Calculated properties

Q: What does r2SCAN shifted to the HSE06 gap give for CaUO<sub>8</sub>Se<sub>2</sub> (space group No. 2)?
A: The refractive index at long wavelengths is 1.86, the electronic permittivity is 3.48, the refractive index at 589 nm is 1.91, the birefringence at long wavelengths is 0.077, the birefringence at 589 nm is 0.089 and the Abbe number is 29.

Task: estimate the r2SCAN+rVV10 shifted to the HSE06 gap result for MoW<sub>3</sub>Te<sub>4</sub>Se<sub>4</sub> (space group No. 187).
Answer: refractive index at long wavelengths 3.76, electronic permittivity 14.1, refractive index at 589 nm 4.35, birefringence at long wavelengths 0.767, birefringence at 589 nm 0.976 and onset of direct absorption at 1 per μm 1.49 eV

Task: estimate the r2SCAN+rVV10 shifted to the HSE06 gap result for C<sub>10</sub>H<sub>8</sub>Br<sub>2</sub>N<sub>2</sub>Pb (space group No. 15).
Answer: refractive index at long wavelengths 1.93, electronic permittivity 3.71, refractive index at 589 nm 2.01, birefringence at long wavelengths 0.322, birefringence at 589 nm 0.378 and onset of direct absorption at 1 per μm 3.10 eV

Task: estimate the r2SCAN+rVV10 shifted to the HSE06 gap result for C19H12CoN4O4 (space group Cc).
Answer: refractive index at long wavelengths 1.87, electronic permittivity 3.52, refractive index at 589 nm 1.96, birefringence at long wavelengths 0.208, birefringence at 589 nm 0.246 and onset of direct absorption at 1 per μm 2.77 eV

Q: What does r2SCAN+rVV10 shifted to the HSE06 gap give for LiHF (space group Fmmm)?
A: The refractive index at long wavelengths is 1.36, the electronic permittivity is 1.84, the refractive index at 589 nm is 1.36, the birefringence at long wavelengths is 0.043, the birefringence at 589 nm is 0.045 and the Abbe number is 100.

Q: What does r2SCAN+rVV10 shifted to the HSE06 gap give for 1T-SnSeS?
A: The refractive index at long wavelengths is 2.85, the electronic permittivity is 8.12, the refractive index at 589 nm is 3.27, the birefringence at long wavelengths is 0.118, the birefringence at 589 nm is 0.091 and the onset of direct absorption at 1 per μm is 2.21 eV.

Task: estimate the r2SCAN shifted to the HSE06 gap result for In2WO6 (space group Pnnm).
Answer: refractive index at long wavelengths 2.11, electronic permittivity 4.46, refractive index at 589 nm 2.19, birefringence at long wavelengths 0.193, birefringence at 589 nm 0.220 and Abbe number 20

Q: What does r2SCAN+rVV10 shifted to the HSE06 gap give for ZrRbS<sub>2</sub>F (space group No. 11)?
A: The refractive index at long wavelengths is 2.17, the electronic permittivity is 4.71, the refractive index at 589 nm is 2.33, the birefringence at long wavelengths is 0.431, the birefringence at 589 nm is 0.620 and the onset of direct absorption at 1 per μm is 2.87 eV.

Task: estimate the r2SCAN+U+rVV10 shifted to the HSE06 gap result for C<sub>6</sub>H<sub>18</sub>N<sub>2</sub>O<sub>10</sub>Te<sub>2</sub>V<sub>2</sub> (space group No. 14).
Answer: refractive index at long wavelengths 1.87, electronic permittivity 3.51, refractive index at 589 nm 1.92, birefringence at long wavelengths 0.090, birefringence at 589 nm 0.108 and Abbe number 25

Task: estimate the r2SCAN shifted to the HSE06 gap result for CdCuTl<sub>2</sub>F<sub>6</sub> (space group No. 139).
Answer: refractive index at long wavelengths 1.72, electronic permittivity 2.96, refractive index at 589 nm 1.74, birefringence at long wavelengths 0.036, birefringence at 589 nm 0.039 and Abbe number 46

Task: estimate the r2SCAN+rVV10 shifted to the HSE06 gap result for Sc2Te3 (space group P-1).
Answer: refractive index at long wavelengths 3.28, electronic permittivity 10.7, refractive index at 589 nm 4.21, birefringence at long wavelengths 0.060, birefringence at 589 nm 0.591 and onset of direct absorption at 1 per μm 1.39 eV

Q: What does r2SCAN shifted to the HSE06 gap give for CaTeF<sub>6</sub> (space group No. 12)?
A: The refractive index at long wavelengths is 1.52, the electronic permittivity is 2.32, the refractive index at 589 nm is 1.55, the birefringence at long wavelengths is 0.001, the birefringence at 589 nm is 0.001 and the Abbe number is 30.